| Compound | Symmetry | Theory | Result |
|---|---|---|---|
| RaAgAmS3 | C2/m | r2SCAN+rVV10 | mean Bader atomic volume of silver 21.6 Å³; mean Bader atomic volume of radium 29.6 Å³; mean Bader atomic volume of americium 20.2 Å³; mean Bader atomic volume of sulfur 28.0 Å³ |
| Zr2NbPd9 | P4/mmm | DFT (r2SCAN) | mean Bader atomic volume of zirconium 12.4 Å³; mean Bader atomic volume of niobium 13.4 Å³; mean Bader atomic volume of palladium 16.8 Å³ |
| La4OPt2 | I4/mmm | DFT (r2SCAN) | mean Bader atomic volume of lanthanum 23.5 Å³; mean Bader atomic volume of platinum 37.3 Å³; mean Bader atomic volume of oxygen 12.7 Å³ |
| AlSnZr2 | P2_1/m | DFT (r2SCAN) | mean Bader atomic volume of zirconium 17.6 Å³; mean Bader atomic volume of aluminum 19.9 Å³; mean Bader atomic volume of tin 30.5 Å³ |
| Ba4CrNb3O12 | Im-3m | r2SCAN+U | mean Bader atomic volume of barium 21.0 Å³; mean Bader atomic volume of chromium 8.1 Å³; mean Bader atomic volume of niobium 9.5 Å³; mean Bader atomic volume of oxygen 12.4 Å³ |
| Hf6NZr3 | Cmc2_1 | DFT (r2SCAN) | mean Bader atomic volume of hafnium 23.0 Å³; mean Bader atomic volume of zirconium 19.5 Å³; mean Bader atomic volume of nitrogen 11.5 Å³ |
| Cs2GaAlSe4 | C2 | r2SCAN+rVV10 | mean Bader atomic volume of cesium 39.6 Å³; mean Bader atomic volume of gallium 14.0 Å³; mean Bader atomic volume of aluminum 6.0 Å³; mean Bader atomic volume of selenium 41.7 Å³ |
| Ba3Ta2N5F2 | I4/mmm | DFT (r2SCAN) | mean Bader atomic volume of barium 23.2 Å³; mean Bader atomic volume of tantalum 10.6 Å³; mean Bader atomic volume of nitrogen 14.1 Å³; mean Bader atomic volume of fluorine 16.5 Å³ |
| AgGe4Ni3Y2 | P-4m2 | DFT (r2SCAN) | mean Bader atomic volume of yttrium 15.3 Å³; mean Bader atomic volume of nickel 14.8 Å³; mean Bader atomic volume of silver 18.6 Å³; mean Bader atomic volume of germanium 18.2 Å³ |
| O5PW | Pna2_1 | r2SCAN+U | mean Bader atomic volume of tungsten 9.7 Å³; mean Bader atomic volume of phosphorus 2.7 Å³; mean Bader atomic volume of oxygen 16.0 Å³ |
| MnH2CPO6 | C2/m | r2SCAN+U | mean Bader atomic volume of manganese 10.3 Å³; mean Bader atomic volume of hydrogen 1.5 Å³; mean Bader atomic volume of carbon 4.9 Å³; mean Bader atomic volume of phosphorus 2.8 Å³; mean Bader atomic volume of oxygen 15.7 Å³ |
| Nb5Rh6Sn | Cmmm | DFT (r2SCAN) | mean Bader atomic volume of niobium 13.6 Å³; mean Bader atomic volume of rhodium 17.6 Å³; mean Bader atomic volume of tin 16.2 Å³ |
| CuGaIrRh | F-43m | DFT (r2SCAN) | mean Bader atomic volume of rhodium 15.1 Å³; mean Bader atomic volume of iridium 17.7 Å³; mean Bader atomic volume of copper 9.9 Å³; mean Bader atomic volume of gallium 10.1 Å³ |
| AuCaGePd | P4/nmm | DFT (r2SCAN) | mean Bader atomic volume of calcium 13.4 Å³; mean Bader atomic volume of palladium 19.1 Å³; mean Bader atomic volume of gold 29.4 Å³; mean Bader atomic volume of germanium 18.5 Å³ |
| C22H16F6N4O8S2U | P-1 | r2SCAN+rVV10 | mean Bader atomic volume of nitrogen 13.2 Å³; mean Bader atomic volume of hydrogen 6.1 Å³; mean Bader atomic volume of uranium 15.2 Å³; mean Bader atomic volume of carbon 9.6 Å³; mean Bader atomic volume of oxygen 17.0 Å³; mean Bader atomic volume of sulfur 4.8 Å³ |
| F6H2Mg | C2/c | DFT (r2SCAN) | mean Bader atomic volume of magnesium 4.6 Å³; mean Bader atomic volume of hydrogen 0.8 Å³; mean Bader atomic volume of fluorine 14.6 Å³ |
| Li2PaIrO6 | R-3 | DFT (r2SCAN) | mean Bader atomic volume of lithium 3.0 Å³; mean Bader atomic volume of protactinium 16.0 Å³; mean Bader atomic volume of iridium 11.2 Å³; mean Bader atomic volume of oxygen 13.7 Å³ |
| MnHfSb2O8 | Cmmm | r2SCAN+U | mean Bader atomic volume of manganese 9.6 Å³; mean Bader atomic volume of hafnium 9.9 Å³; mean Bader atomic volume of antimony 9.3 Å³; mean Bader atomic volume of oxygen 13.3 Å³ |
| BaSrMnS3 | Pnma | r2SCAN+rVV10 | mean Bader atomic volume of barium 26.5 Å³; mean Bader atomic volume of strontium 18.8 Å³; mean Bader atomic volume of manganese 13.3 Å³; mean Bader atomic volume of sulfur 31.1 Å³ |
| Fe2O12S3 | P2_1/c | r2SCAN+U | mean Bader atomic volume of iron 7.5 Å³; mean Bader atomic volume of sulfur 3.4 Å³; mean Bader atomic volume of oxygen 15.2 Å³ |
| Br6In2LiNp | P2_1/c | r2SCAN+U | mean Bader atomic volume of lithium 4.1 Å³; mean Bader atomic volume of indium 31.6 Å³; mean Bader atomic volume of neptunium 21.9 Å³; mean Bader atomic volume of bromine 39.2 Å³ |
| ScHfGe | P4/nmm | DFT (r2SCAN) | mean Bader atomic volume of scandium 12.5 Å³; mean Bader atomic volume of hafnium 18.5 Å³; mean Bader atomic volume of germanium 30.4 Å³ |
| Ba4Re2O9(BO3) | Cm | DFT (r2SCAN) | mean Bader atomic volume of barium 22.4 Å³; mean Bader atomic volume of rhenium 9.6 Å³; mean Bader atomic volume of boron 1.6 Å³; mean Bader atomic volume of oxygen 13.6 Å³ |
| SSr5Te4 | I4/mmm | r2SCAN+rVV10 | mean Bader atomic volume of strontium 20.4 Å³; mean Bader atomic volume of tellurium 51.8 Å³; mean Bader atomic volume of sulfur 42.6 Å³ |